First-principles data

formula; symmetry; case; theory; remark; result
Cu3Au-type ZrPt₃ (111) surface; -; film 4.6 angstroms in thickness; vdW-DF-cx; -; work function Φ 4.99 eV
WIrCo₂ (110) surface; Cmcm; film 9.1 angstroms in thickness; mBEEF; doubtful: it includes the strain energy of another functional's geometry; surface formation energy 2.50 J/m²
VRu₃Ge₂ (101) surface; P4/mmm; film 8.5 angstroms in thickness; PET-OMat-S (machine-learned potential); -; surface formation energy 1.84 J/m²
Ti3MnRh4; P4/mmm; neutral Ti vacancy (next to 4 Mn, 8 Rh and 2 Ti), 32-atom cell, from the pure elements; PBEsol; not the ground state; defect formation enthalpy ΔHf 2.69 eV
BaCu₂Al (101̄0) surface; P6₃/mmc; film 3.7 angstroms in thickness; HSEsol; doubtful: it includes the strain energy of another functional's geometry; surface formation energy 1.11 J/m²
MgZn₂WN₄; I4̄2m; Ga atom occupying a Mg lattice site, 1 in every 5 substituted; r2SCAN; -; "lattice parameter along the a axis 4.676 Å; cell parameter along the c axis 9.031 Å; average distance from the impurity site to the 4 nearest atoms 1.970 Å; relative change in volume per atom -0.259 %"
EuGa (001) surface; C2/m; film 5.2 angstroms in thickness; PBEsol; -; "spin polarization near the Fermi level 45.06 %; maximum spin magnetic moment on a single atom 6.915 μB"
Mg₆RhIn₂; P31m; -; HSE12; doubtful; DOS within ~0.4 eV of EF 0.301 states/eV per atom
KAg₂PSe₄ (100) surface; I4̄2m; film 3.4 angstroms in thickness; HSE06; -; ionization energy 5.86 eV
Bi2Sb2S3; R-3m; neutral Bi-on-Sb antisite, 28-atom cell, from the pure elements; SG4; doubtful: it includes the strain energy of another functional's geometry; defect formation enthalpy ΔHf -0.04 eV
WTi₂VC₄; -; (112̄0) thin film, t ≈ 8 Å, outermost Ti atoms replaced with Hf; PBEsol; -; calculated electronic band gap 0.00 eV
SnGe; Cm; -; r2SCAN; -; formation enthalpy 0.06 eV atom⁻¹
MgYAu₂Zn₂ (112̄0) surface; P3̄m1; film 6.7 angstroms in thickness; HSEsol; -; DOS within ~0.2 eV of EF 0.542 states/eV per atom
Rb₂CaZn₂Se₄ (010) surface; C2/m; film 4.1 angstroms in thickness; r2SCAN; -; surface formation energy 0.34 J/m²
NbPd14Au; P4/mmm; neutral Nb-on-Pd antisite (site 2 of 5), 32-atom cell; HSE06; -; DOS within ~0.4 eV of EF 0.537 states/eV per atom
La2NiZn3; Pmm2; -; AM05; -; DOS within ~0.4 eV of EF 0.881 states/eV per atom
ordered Ge₀.₁₈₇₅Si₀.₈₁₂₅; C2; neutral Ge vacancy (site 2 of 2), 48-atom simulation cell; HSEsol; -; calculated electronic gap between occupied and empty levels 0.144 eV
RuCo₂Cu; P4/mmm; neutral Co vacancy, relative to the pure elements, supercell of 32 atoms; MACE-MPA-0 (machine-learned potential); -; defect formation enthalpy ΔHf 1.30 eV
TaSnS₃Se; P3m1; neutral S vacancy (site 1 of 3), relative to the pure elements, supercell of 24 atoms; rVV10; -; defect formation enthalpy ΔHf 3.01 eV
NpOSe; P4/nmm; -; PBEsol+U; -; magnetic moment per atom 1.07 μB per atom
Sr3IrN3; P63/m; (0001) surface, 13.1 Å film; HSE06; -; calculated electronic band gap 0.00 eV
InSn₂; I4/mmm; -; HSE06; doubtful; Fermi-surface average of vF 11.87 10⁵ m/s
Hf₆O; C2/m; S atom occupying an O lattice site, 1 in every 4 substituted; PBEsol; -; DOS within ~0.4 eV of EF 0.663 states/eV per atom
HfNi2B2; I4/mmm; (100) surface, 8.5 Å film; r2SCAN; -; surface formation energy 3.29 J/m²